{"compound": "gallium antimonide", "system": "substitutional boron on the antimony site, defect charge -2, conc. 1E20 cm-3, temp. 300 K, relaxation-time approx., w/o free-carrier scattering", "method": "PBEsol (partly with r²SCAN force constants) + T-matrix and Boltzmann transport", "remark": "the same calculation in r2SCAN missed its lab check on dopants that give free carriers; the defect's scattering is probably a little low; the host's gap nearly or wholly closes in this functional", "frequency below which phonons carry 50% of the heat [THz]": 0.97, "phonon mean free path (MFP) at which cumulative κ reaches 50% of the total [nm]": 430}
{"compound": "3C-silicon carbide", "space_group": "F-43m", "system": "substitutional gold on the carbon site, defect charge +3, conc. 1E20 cm-3, temp. 300 K, relaxation-time approx., w/o free-carrier scattering", "method": "r²SCAN + T-matrix and Boltzmann transport", "remark": "this method missed its lab check on dopants that give free carriers; the defect's scattering is probably a little low", "frequency below which phonons carry 50% of the heat [THz]": 5.5, "phonon mean free path (MFP) at which cumulative κ reaches 50% of the total [nm]": 160}
{"compound": "aluminum arsenide", "system": "substitutional cobalt on the aluminum site, 300 K, defect conc. 1E20/cm3, q = -1, 3 unpaired e⁻, relaxation-time approx., excl. free-carrier scattering", "method": "PBEsol (partly with r²SCAN force constants) + T-matrix and Boltzmann transport", "remark": "the same calculation in r2SCAN missed its lab check on dopants that give free carriers; the defect's scattering is probably a little low; leaves out scattering by the defect's spin or reorientation", "frequency below which phonons carry 50% of the heat [THz]": 1.8, "phonon mean free path (MFP) at which cumulative κ reaches 50% of the total [nm]": 330}
{"compound": "magnesium oxide", "system": "substitutional titanium on the magnesium site, defect charge +2, conc. 1E20 cm-3, temp. 300 K, relaxation-time approx., w/o free-carrier scattering", "method": "PBEsol (partly with r²SCAN force constants) + T-matrix and Boltzmann transport", "remark": "the same calculation in r2SCAN missed its lab check on dopants that give free carriers; the defect's scattering is probably a little low", "frequency below which phonons carry 50% of the heat [THz]": 5.5, "phonon mean free path (MFP) at which cumulative κ reaches 50% of the total [nm]": 34}
{"compound": "alpha-Al2O3", "space_group": "R-3c", "system": "Ni on Al's site, charge -1, 2 unpaired electrons, no free-carrier scattering, 1e20 defects/cm³, 300 K, relaxation-time approximation", "method": "PBEsol (partly with r²SCAN force constants) + T-matrix and Boltzmann transport", "remark": "the same calculation in r2SCAN missed its lab check on dopants that give free carriers; the defect's scattering is probably a little low; leaves out scattering by the defect's spin or reorientation", "frequency below which phonons carry 50% of the heat [THz]": 4.3, "phonon mean free path (MFP) at which cumulative κ reaches 50% of the total [nm]": 51}
{"compound": "gallium nitride", "system": "substitutional bromine on the nitrogen site, defect charge +2, conc. 1E20 cm-3, temp. 300 K, relaxation-time approx., w/o free-carrier scattering", "method": "PBEsol (partly with r²SCAN force constants) + T-matrix and Boltzmann transport", "remark": "the same calculation in r2SCAN missed its lab check on dopants that give free carriers; the defect's scattering is probably a little low", "frequency below which phonons carry 50% of the heat [THz]": 1.7, "phonon mean free path (MFP) at which cumulative κ reaches 50% of the total [nm]": 1100}
{"compound": "zinc-blende InP", "space_group": "F-43m", "system": "Gd on In's site, neutral, 1e20 defects/cm³, 300 K, relaxation-time approximation", "method": "r²SCAN + T-matrix and Boltzmann transport", "remark": "this method missed its lab check", "frequency below which phonons carry 50% of the heat [THz]": 1.2, "phonon mean free path (MFP) at which cumulative κ reaches 50% of the total [nm]": 190}
{"compound": "wurtzite BeO", "space_group": "P63mc", "system": "Hf on Be's site, charge +2, no free-carrier scattering, 1e20 defects/cm³, 300 K, relaxation-time approximation", "method": "r²SCAN + T-matrix and Boltzmann transport", "remark": "this method missed its lab check on dopants that give free carriers; the defect's scattering is probably a little low; rough, as an atom is too loosely held to be harmonic", "frequency below which phonons carry 50% of the heat [THz]": 11, "phonon mean free path (MFP) at which cumulative κ reaches 50% of the total [nm]": 33}
{"compound": "cubic diamond (carbon)", "system": "chlorine interstitial defect, defect charge +1, conc. 1E20 cm-3, temp. 300 K, relaxation-time approx., w/o free-carrier scattering", "method": "PBEsol (partly with r²SCAN force constants) + T-matrix and Boltzmann transport", "remark": "the same calculation in r2SCAN missed its lab check on dopants that give free carriers; from a small supercell, whose images affect the defect strongly", "frequency below which phonons carry 50% of the heat [THz]": 5.1, "phonon mean free path (MFP) at which cumulative κ reaches 50% of the total [nm]": 570}
{"compound": "zincblende GeSi", "system": "substitutional tungsten on the silicon site, ordered model, charge state 0, 2 unpaired spins, defect density 1e20 cm^-3, relaxation time approximation at 300 K", "method": "r²SCAN + T-matrix and Boltzmann transport", "remark": "this method missed its lab check; leaves out scattering by the defect's spin or reorientation; the real, disordered material conducts heat much less well", "frequency below which phonons carry 50% of the heat [THz]": 1.4, "phonon mean free path (MFP) at which cumulative κ reaches 50% of the total [nm]": 290}
{"compound": "zinc-blende GaP", "space_group": "F-43m", "system": "O on P's site, charge +1, no free-carrier scattering, 1e20 defects/cm³, 300 K, relaxation-time approximation", "method": "HSE06 (partly with r²SCAN force constants) + T-matrix and Boltzmann transport", "remark": "the same calculation in r2SCAN missed its lab check on dopants that give free carriers; the defect's scattering is probably a little low", "frequency below which phonons carry 50% of the heat [THz]": 1.4, "phonon mean free path (MFP) at which cumulative κ reaches 50% of the total [nm]": 350}
{"compound": "cubic boron arsenide", "space_group": "F-43m", "system": "hydrogen interstitial defect, defect charge -1, conc. 1E20 cm-3, temp. 300 K, relaxation-time approx., w/o free-carrier scattering", "method": "HSE06 (partly with r²SCAN force constants) + T-matrix and Boltzmann transport", "remark": "the same calculation in r2SCAN missed its lab check on dopants that give free carriers; from a small supercell, whose images affect the defect strongly", "frequency below which phonons carry 50% of the heat [THz]": 3.5, "phonon mean free path (MFP) at which cumulative κ reaches 50% of the total [nm]": 250}